Relaxed structures from a DFT study of these cases:
- interstitial Br in Mo3Si (Pm-3n)
- a neutral Mo vacancy in Mo3Si (Pm-3n)
- Br trapped at a vacancy of Mo in Mo3Si (Pm-3n)
- a neutral Si vacancy in Mo3Si (Pm-3n)
- Br trapped at a vacancy of Si in Mo3Si (Pm-3n)
- Br migration by the interstitial mechanism in Mo3Si (Pm-3n)

They can include metastable forms, forms that only their symmetry keeps from distorting, and reference structures, such as a clean host or a free molecule. Many lattices were held, and may come from another functional. Learned potentials proposed many of the starting structures, and made any amorphous part.

A supercell (1 Br, 96 Mo and 32 Si atoms), relaxed in r2SCAN:
129
Lattice="9.778 0 9.778 0 9.778 9.778 0 -9.778 9.778" pbc="T T T"
Mo 1.256 -0.213 2.04
Br 0.812 0.809 4.085
Mo 2.506 -1.244 4.909
Mo 2.853 1.267 5.106
Mo 0.025 -2.601 6.15
Mo 1.23 -4.904 7.343
Si 2.453 -2.441 7.345
Mo 1.23 4.879 7.329
Mo 1.254 -0.019 7.392
Mo 3.713 -0.003 7.402
Mo 6.135 -0.001 7.353
Si 2.46 2.458 7.383
Mo 0.013 -7.338 8.556
Mo 0 -2.455 8.583
Mo 4.895 -2.452 8.561
Mo 0.005 2.448 8.556
Mo 4.912 2.455 8.573
Mo 2.449 -6.12 9.766
Si 0.004 -4.891 9.783
Si 4.886 -4.893 9.78
Mo 2.449 -3.665 9.776
Mo 2.453 -1.228 9.795
Mo 7.338 -1.233 9.78
Si 0.018 0.011 9.807
Si 4.906 -0.003 9.804
Mo 2.46 1.22 9.789
Mo 7.337 1.23 9.785
Mo 2.453 3.657 9.781
Mo 2.456 6.093 9.754
Mo 0.013 -7.342 10.989
Mo 4.892 -2.451 11.003
Mo 0.003 2.442 11
Mo 4.886 2.452 11.01
Mo 8.535 -0.024 12.15
Si 2.504 -7.273 12.161
Mo 3.658 -4.879 12.217
Mo 6.113 -4.887 12.215
Mo 1.202 -4.837 12.203
Si 7.335 -2.458 12.214
Si 2.44 -2.433 12.221
Mo 1.225 0.008 12.222
Mo 3.666 0.002 12.223
Mo 6.111 0.005 12.22
Si 2.441 2.439 12.225
Si 7.285 2.46 12.205
Mo 1.221 4.876 12.204
Mo 3.657 4.886 12.213
Mo 6.094 4.914 12.209
Si 2.46 7.288 12.206
Mo 4.874 -2.456 13.436
Mo 9.759 -2.505 13.412
Mo 0.009 2.444 13.441
Mo 4.878 2.462 13.447
Mo 9.562 2.851 13.402
Mo 4.881 7.336 13.436
Mo 4.939 -7.314 13.464
Mo 7.182 -1.262 14.642
Si 0.013 4.857 14.644
Mo 2.442 -6.101 14.656
Mo 7.37 -6.109 14.671
Si 4.888 -4.894 14.661
Mo 2.437 -3.666 14.653
Mo 7.322 -3.695 14.666
Mo 2.451 -1.22 14.657
Si 0.013 0.012 14.655
Si 4.86 0.021 14.655
Mo 2.445 1.226 14.658
Mo 7.277 1.257 14.683
Mo 2.446 3.665 14.663
Mo 7.267 3.714 14.669
Si 4.864 4.905 14.669
Mo 2.446 6.112 14.661
Mo 7.31 6.136 14.668
Si 9.354 -0.431 15.09
Mo 5.011 -7.29 15.936
Mo 4.867 -2.462 15.886
Mo 0.011 2.449 15.888
Mo 4.874 2.452 15.895
Mo 9.76 2.51 15.908
Mo 4.885 7.335 15.897
Si 7.378 -7.34 17.133
Mo 3.68 -4.892 17.106
Mo 6.128 -4.879 17.118
Mo 8.559 -4.913 17.126
Si 2.438 -2.465 17.069
Si 7.332 -2.447 17.115
Mo 1.233 -0.005 17.091
Mo 3.67 -0.003 17.078
Mo 6.084 -0.001 17.121
Si 2.446 2.44 17.099
Si 7.322 2.452 17.109
Mo 3.662 4.891 17.115
Mo 6.105 4.895 17.119
Mo 8.546 4.884 17.106
Si 7.331 7.331 17.113
Mo 8.518 0.028 17.259
Mo 4.9 -2.453 18.32
Mo 4.89 2.45 18.332
Mo 9.776 7.309 18.31
Mo 2.484 -1.272 19.439
Mo 7.326 -3.65 19.543
Mo 2.464 1.201 19.506
Si 9.775 4.862 19.539
Mo 7.339 -6.098 19.557
Si 4.893 -4.887 19.553
Mo 7.319 -1.217 19.577
Si 4.883 0.003 19.557
Mo 7.323 1.231 19.57
Mo 7.329 3.664 19.553
Mo 7.327 6.104 19.551
Mo 9.776 7.262 20.735
Mo 4.885 -2.44 20.763
Mo 9.776 -2.412 20.775
Mo 4.9 2.449 20.785
Mo 8.507 -4.773 21.96
Si 7.311 -2.402 22.003
Mo 3.675 0.014 22.003
Mo 6.11 0.015 22.006
Mo 8.557 0.008 21.995
Si 7.345 2.446 22.004
Mo 8.55 4.871 21.993
Mo 9.77 -2.427 23.209
Mo 7.351 -1.212 24.45
Mo 7.35 1.234 24.45
Si 9.763 -4.788 24.49
Si 4.987 -0.047 24.458
Mo 9.773 -2.426 25.657
Mo 8.564 -0.006 26.87
Si 9.736 -0.016 29.228

A supercell (1 Br, 96 Mo and 32 Si atoms), relaxed in r2SCAN:
129
Lattice="9.778 0 9.778 0 9.778 9.778 0 -9.778 9.778" pbc="T T T"
Mo 1.27 -0.21 2.094
Mo 1.213 1.012 4.181
Mo 2.588 -1.173 4.892
Si 3.16 1.209 5.376
Mo 0.013 -2.569 6.139
Mo 1.229 -4.89 7.337
Si 2.46 -2.423 7.326
Mo 1.27 0.052 7.323
Mo 1.214 4.886 7.334
Mo 3.74 -0.023 7.43
Mo 6.162 -0.004 7.363
Si 2.44 2.497 7.404
Mo 0.003 7.32 8.535
Mo 0.018 -7.336 8.563
Mo 4.903 -2.457 8.569
Mo 0.01 -2.446 8.563
Mo 4.92 2.448 8.591
Mo 2.439 -6.119 9.768
Si 0 -4.889 9.779
Si 4.88 -4.901 9.79
Mo 2.449 -3.674 9.778
Mo 2.451 -1.237 9.793
Mo 7.336 -1.236 9.784
Si 0.021 0.007 9.769
Si 4.911 -0.004 9.817
Mo 2.45 1.21 9.785
Mo 7.342 1.222 9.79
Mo 2.451 3.658 9.79
Mo 2.452 6.092 9.762
Mo 4.889 -2.461 11.008
Mo 0 -2.415 10.992
Mo 0.003 2.441 11.005
Mo 4.878 2.451 11.017
Si 2.469 -7.3 12.152
Mo 1.192 -4.856 12.201
Mo 3.656 -4.916 12.23
Mo 6.108 -4.901 12.223
Si 2.438 -2.453 12.225
Si 7.332 -2.45 12.207
Mo 1.227 0.004 12.214
Mo 3.668 -0.01 12.22
Mo 6.118 -0.001 12.217
Mo 8.582 0.015 12.165
Si 2.439 2.437 12.229
Si 7.266 2.456 12.195
Mo 1.215 4.883 12.219
Mo 3.657 4.888 12.217
Mo 6.091 4.91 12.215
Si 2.476 7.283 12.215
Mo 4.863 -2.478 13.437
Mo 9.774 -2.536 13.384
Mo 0.01 2.446 13.446
Mo 9.536 2.811 13.421
Mo 4.902 7.331 13.439
Mo 4.943 -7.329 13.454
Mo 4.864 2.459 13.454
Mo 7.138 -1.273 14.648
Mo 2.394 -6.257 14.663
Mo 7.372 -6.117 14.668
Si 4.859 -4.917 14.666
Si 0.005 -4.78 14.7
Mo 2.447 -3.724 14.654
Mo 7.298 -3.696 14.664
Mo 2.443 -1.251 14.654
Si 0.026 0.004 14.654
Si 4.846 0 14.655
Mo 2.443 1.219 14.66
Mo 7.209 1.288 14.667
Mo 2.435 3.673 14.666
Mo 7.236 3.717 14.687
Si 0.009 4.878 14.662
Si 4.851 4.907 14.67
Mo 2.46 6.136 14.671
Mo 7.322 6.132 14.673
Br 9.365 -0.332 14.905
Mo 5.01 -7.288 15.939
Mo 4.861 -2.477 15.887
Mo 0.002 -2.438 15.881
Mo 0.012 2.45 15.89
Mo 4.859 2.452 15.9
Mo 9.695 2.593 15.921
Mo 4.912 7.324 15.91
Si 7.384 -7.336 17.139
Mo 3.673 -4.9 17.114
Mo 6.124 -4.887 17.119
Mo 8.559 -4.899 17.124
Si 2.439 -2.472 17.07
Si 7.321 -2.456 17.119
Mo 1.238 -0.01 17.093
Mo 3.669 -0.01 17.08
Mo 6.086 -0.005 17.128
Si 2.44 2.438 17.098
Si 7.303 2.458 17.126
Mo 3.66 4.898 17.12
Mo 6.098 4.894 17.127
Mo 8.532 4.903 17.122
Si 7.344 7.335 17.116
Mo 8.525 0.026 17.229
Mo 4.894 -2.454 18.322
Mo 4.879 2.449 18.336
Mo 9.773 2.451 18.347
Mo 7.332 -3.655 19.546
Mo 2.485 -1.268 19.456
Mo 2.458 1.195 19.509
Si 9.773 4.864 19.549
Mo 7.338 -6.1 19.56
Si 4.893 -4.886 19.554
Mo 7.331 -1.218 19.556
Si 4.888 0 19.556
Mo 7.325 1.229 19.565
Mo 7.325 3.664 19.559
Mo 7.323 6.104 19.557
Mo 9.769 7.26 20.733
Mo 9.774 -7.339 20.786
Mo 4.891 -2.443 20.766
Mo 4.886 2.431 20.784
Mo 8.509 -4.795 21.967
Si 7.326 -2.409 21.996
Mo 3.676 -0.008 21.987
Mo 6.125 0.011 21.994
Mo 8.569 0.006 21.992
Si 7.341 2.44 22.001
Mo 8.542 4.868 21.998
Mo 9.777 -2.428 23.205
Mo 7.376 -1.224 24.445
Si 5.061 -0.081 24.423
Mo 7.382 1.233 24.449
Mo 8.579 -0.001 26.872
Si 9.739 -0.003 29.243

A supercell (1 Br, 95 Mo and 32 Si atoms), relaxed in r2SCAN:
128
Lattice="9.778 0 9.778 0 9.778 9.778 0 -9.778 9.778" pbc="T T T"
Br 1.225 -0.033 1.845
Mo 2.464 -1.23 4.921
Si 0.047 0.001 4.859
Si 4.87 0 4.879
Mo 2.463 1.229 4.921
Mo 0.006 -2.446 6.124
Mo 0.005 2.447 6.124
Mo 1.222 -4.894 7.34
Si 2.442 -2.446 7.341
Mo 1.224 0 7.341
Mo 6.093 0.001 7.32
Si 2.441 2.447 7.34
Mo 1.222 4.895 7.341
Mo 3.656 0.001 7.355
Mo 4.887 -2.445 8.557
Mo 4.886 2.446 8.556
Mo 0 7.327 8.552
Mo 2.434 -6.101 9.782
Si 4.887 -4.886 9.781
Mo 2.446 -3.662 9.785
Mo 2.445 -1.22 9.78
Mo 7.312 -1.227 9.764
Si 4.887 0 9.788
Mo 2.445 1.221 9.78
Mo 7.311 1.231 9.764
Mo 2.446 3.663 9.785
Si 4.887 4.887 9.781
Mo 2.435 6.101 9.782
Mo 4.898 -2.438 11.003
Mo 4.898 2.439 11.002
Mo 1.216 -4.857 12.228
Mo 3.67 -4.87 12.227
Mo 6.112 -4.879 12.223
Si 2.447 -2.428 12.22
Si 7.351 -2.431 12.223
Mo 1.223 0 12.218
Mo 3.681 0 12.219
Mo 6.161 0 12.225
Si 2.447 2.427 12.22
Si 7.35 2.433 12.223
Mo 1.215 4.855 12.229
Mo 3.671 4.866 12.228
Mo 6.112 4.88 12.223
Si 2.468 -7.259 12.274
Mo 8.625 0.003 12.275
Si 2.48 7.243 12.281
Mo 4.903 -2.438 13.442
Mo 4.903 2.437 13.442
Mo 4.887 -7.32 13.453
Mo 9.771 -2.499 13.464
Mo 9.77 2.498 13.46
Mo 4.89 7.32 13.454
Si -0.001 0 14.625
Mo 2.444 -6.095 14.685
Mo 7.331 -6.11 14.664
Si 0.001 -4.878 14.673
Si 4.889 -4.883 14.671
Mo 2.449 -3.657 14.664
Mo 7.33 -3.671 14.668
Mo 2.453 -1.219 14.659
Mo 7.357 -1.226 14.672
Si 4.915 0 14.655
Mo 2.453 1.22 14.659
Mo 7.357 1.227 14.673
Mo 2.448 3.656 14.664
Mo 7.331 3.672 14.668
Si 0 4.878 14.672
Si 4.89 4.883 14.672
Mo 2.445 6.094 14.687
Mo 7.332 6.111 14.665
Mo 4.888 -7.33 15.895
Mo 4.894 -2.439 15.887
Mo 4.893 2.44 15.887
Mo 4.889 7.33 15.896
Si 7.33 -7.33 17.101
Mo 3.665 -4.884 17.115
Mo 6.111 -4.888 17.113
Mo 8.553 -4.886 17.109
Si 2.445 -2.446 17.099
Si 7.335 -2.444 17.111
Mo 1.228 0.002 17.052
Mo 3.673 0 17.092
Mo 6.117 0.001 17.118
Mo 8.557 0.001 17.101
Si 2.445 2.445 17.103
Si 7.335 2.445 17.111
Mo 3.665 4.885 17.116
Mo 6.111 4.889 17.114
Mo 8.553 4.888 17.11
Si 7.331 7.332 17.102
Mo 9.776 -7.325 18.329
Mo 4.89 -2.445 18.331
Mo 9.775 -2.44 18.34
Mo 4.889 2.446 18.331
Mo 9.775 2.441 18.339
Mo 2.484 -1.247 19.495
Mo 2.473 1.244 19.505
Mo 7.335 -6.102 19.554
Si 9.775 -4.88 19.557
Mo 7.332 -3.667 19.558
Mo 7.323 -1.219 19.553
Si 4.879 0.002 19.572
Si 9.774 0 19.559
Mo 7.322 1.22 19.553
Mo 7.332 3.668 19.557
Si 9.775 4.882 19.558
Mo 7.338 6.105 19.555
Mo 9.754 -7.279 20.791
Mo 4.888 -2.456 20.781
Mo 9.772 -2.439 20.778
Mo 9.772 2.44 20.777
Mo 4.885 2.457 20.78
Mo 9.761 7.291 20.793
Mo 8.551 -4.861 22.001
Si 7.321 -2.434 21.993
Mo 3.6 0.002 22.035
Mo 6.068 0.001 21.997
Mo 8.538 0 21.993
Si 7.319 2.435 21.992
Mo 8.551 4.863 22.001
Mo 9.773 -2.437 23.218
Mo 9.772 2.438 23.217
Mo 7.314 -1.223 24.421
Mo 7.313 1.224 24.421
Mo 9.771 -2.437 25.66
Mo 9.772 2.439 25.659
Mo 8.517 0.001 26.784
Si 9.595 0.008 29.036

A supercell (1 Br, 96 Mo and 31 Si atoms), relaxed in r2SCAN:
128
Lattice="9.778 0 9.778 0 9.778 9.778 0 -9.778 9.778" pbc="T T T"
Mo 1.232 0 2.505
Mo 2.447 -1.225 4.893
Si 4.888 0 4.889
Mo 2.447 1.225 4.893
Mo 1.221 -4.886 7.33
Si 2.443 -2.444 7.334
Mo 1.22 0 7.334
Mo 3.662 0 7.337
Mo 6.102 0 7.321
Si 2.443 2.444 7.334
Mo 1.221 4.885 7.33
Mo 4.884 -2.448 8.554
Mo 4.884 2.448 8.554
Mo 2.454 -6.105 9.778
Si 4.887 -4.889 9.778
Mo 2.439 -3.662 9.778
Mo 2.443 -1.223 9.778
Mo 7.27 -1.237 9.778
Si 4.879 0 9.777
Br 9.776 -0.001 9.781
Mo 2.442 1.223 9.778
Mo 7.271 1.237 9.778
Mo 2.44 3.662 9.778
Si 4.888 4.889 9.778
Mo 2.453 6.104 9.778
Mo 4.884 -2.448 11.002
Mo 4.884 2.448 11.002
Si 2.447 -7.329 12.227
Mo 1.221 -4.886 12.226
Mo 3.665 -4.889 12.225
Mo 6.11 -4.889 12.225
Si 2.443 -2.444 12.222
Si 7.328 -2.449 12.227
Mo 1.22 0 12.222
Mo 3.662 0 12.219
Mo 6.101 0 12.235
Si 2.443 2.444 12.222
Si 7.328 2.449 12.227
Mo 1.221 4.885 12.226
Mo 3.665 4.889 12.225
Mo 6.11 4.889 12.225
Si 2.447 7.329 12.227
Mo 8.543 0 12.283
Mo 4.887 -7.331 13.444
Mo 4.887 -2.447 13.444
Mo 4.888 2.447 13.444
Mo 4.888 7.331 13.444
Mo 9.776 -2.456 13.452
Mo 9.777 2.456 13.452
Mo 2.445 -6.113 14.669
Mo 7.33 -6.113 14.665
Si 4.887 -4.889 14.667
Si 9.776 -4.889 14.667
Mo 2.445 -3.665 14.665
Mo 7.33 -3.664 14.668
Mo 2.447 -1.225 14.663
Mo 7.328 -1.225 14.671
Si 4.888 0 14.667
Si 9.776 0 14.675
Mo 2.447 1.225 14.663
Mo 7.328 1.225 14.671
Mo 2.445 3.665 14.665
Mo 7.33 3.665 14.669
Si 4.888 4.889 14.667
Si 9.777 4.889 14.667
Mo 2.445 6.113 14.668
Mo 7.33 6.114 14.665
Mo 4.888 -7.331 15.89
Mo 4.887 -2.447 15.89
Mo 9.776 -2.442 15.893
Mo 4.888 2.447 15.89
Mo 9.776 2.442 15.894
Mo 4.888 7.331 15.89
Si 7.328 -7.329 17.107
Mo 3.665 -4.889 17.109
Mo 6.11 -4.889 17.109
Mo 8.554 -4.885 17.108
Si 2.447 -2.449 17.107
Si 7.332 -2.444 17.112
Mo 1.232 0 17.051
Mo 3.674 0 17.099
Mo 6.113 0 17.115
Mo 8.555 0 17.112
Si 2.447 2.449 17.107
Si 7.332 2.444 17.112
Mo 3.665 4.889 17.109
Mo 6.11 4.889 17.109
Mo 8.554 4.886 17.108
Si 7.328 7.329 17.107
Mo 9.777 -7.272 18.32
Mo 4.891 -2.448 18.332
Mo 9.776 -2.443 18.333
Mo 4.891 2.448 18.332
Mo 9.777 2.443 18.333
Mo 9.777 7.271 18.32
Mo 7.322 -6.104 19.556
Si 9.777 -4.879 19.556
Mo 7.335 -3.662 19.556
Mo 2.505 -1.236 19.556
Mo 7.333 -1.223 19.556
Si 4.896 0 19.556
Si 9.777 0 19.556
Mo 2.504 1.236 19.556
Mo 7.332 1.223 19.556
Mo 7.335 3.662 19.556
Si 9.776 4.879 19.556
Mo 7.322 6.104 19.556
Mo 9.777 -7.272 20.791
Mo 4.891 -2.448 20.78
Mo 9.776 -2.443 20.779
Mo 4.891 2.448 20.78
Mo 9.776 2.443 20.779
Mo 9.777 7.272 20.791
Mo 8.554 -4.885 22.004
Si 7.332 -2.444 22
Mo 3.674 0 22.013
Mo 6.114 0 21.997
Mo 8.555 0 21.999
Si 7.332 2.444 22
Mo 8.554 4.886 22.004
Mo 9.776 -2.442 23.218
Mo 9.777 2.442 23.218
Mo 7.328 -1.225 24.441
Si 9.776 0 24.436
Mo 7.329 1.225 24.441
Mo 9.776 -2.456 25.66
Mo 9.776 2.456 25.66
Mo 8.544 0 26.829
